Calculations on molybdenum substituting for titanium in rutile TiO2 (charge -1, spin 3/2, about D2h symmetry, nucleus: Ti with 6 O at 1.92 to 2.00 Å, 3.56 Å from the atom with the most spin, mean of 4 alike) with PBEsol on HSE06 geometries (remark: not checked against measurements) yield a ⁴⁷Ti QCC of -9.05 MHz.

With DD-PBE0 on HSE06 geometries, we obtain for Ti on Hf's site next to Zr on Hf's site in HfO2 [Pca21] (charge +1, spin 1/2, about C1 symmetry, nucleus: Ti with 7 O at 1.88 to 2.27 Å, part of the defect, 2.15 Å from the atom with the most spin) (remark: not checked against measurements; a lower, rearranged state exists; the electron may be partly the host's own) a ⁴⁷Ti QCC of 30.7 MHz.